When P on Si's site next to interstitial H in zinc-blende SiGe (F-43m) (an ordered alloy, charge +1, spin 1/2, about C3v symmetry) is calculated with HSE06 hybrid DFT (remark: this charge is never the stable one), the net spin on all the Ge atoms is 0.47 electrons, the net spin on all the H atoms is 0.14 electrons, the net spin on all the P atoms is 0.20 electrons and the net spin on all the Si atoms is 0.19 electrons.
We ran PBEsol on HSE06 geometries on a nitrogen-on-oxygen substitution (N_{O}) in argutite (GeO2) (defect charge +2, electron spin 1/2, point symmetry ~C1) (remark: this charge is never the stable one) and found that its net spin on all the Ge atoms is 0.01 electrons, its net spin on all the N atoms is 0.67 electrons and its net spin on all the O atoms is 0.32 electrons.
We ran r2SCAN on HSE06 geometries on a germanium-on-indium substitution adjacent to a nitrogen-on-oxygen substitution (Ge_{In}–N_{O}) in c-In2O3 (defect charge +3, S = 1/2, In position (6 × O, d_avg = 2.19 Å), ~C1 point symmetry) and found that its net spin on all the Ge atoms is -0.01 electrons, its net spin on all the In atoms is 0.02 electrons, its net spin on all the N atoms is 0.69 electrons and its net spin on all the O atoms is 0.29 electrons.
We ran HSE06 hybrid DFT on a germanium-on-nitrogen substitution (Ge_{N}) in beta-Si3N4 (No. 176) (defect charge +2, S = 1/2, N position (3 × Si, d_avg = 1.73 Å), ~C1 point symmetry) (remark: this charge is never the stable one) and found that its net spin on all the Ge atoms is 0.33 electrons, its net spin on all the N atoms is 0.42 electrons and its net spin on all the Si atoms is 0.24 electrons.
When Ge on Si's site next to Ge on Si's site in α-quartz SiO2 (P3221) (charge -1, spin 1/2, about C1 symmetry) is calculated with DD-PBE0 on HSE06 geometries (remark: this charge is never the stable one), the net spin on all the Ge atoms is 0.44 electrons, the net spin on all the O atoms is 0.54 electrons and the net spin on all the Si atoms is 0.01 electrons.
When the germanium–vacancy pair (Ge_{Si}–v_{Si}) in diamond cubic Si (No. 227) (charge state -1, total spin 3/2, approximate point group C3v) is calculated with DD-PBE0 on HSE06 geometries (remark: the ground state is unsure), the net spin on all the Ge atoms is 0.28 electrons and the net spin on all the Si atoms is 2.72 electrons.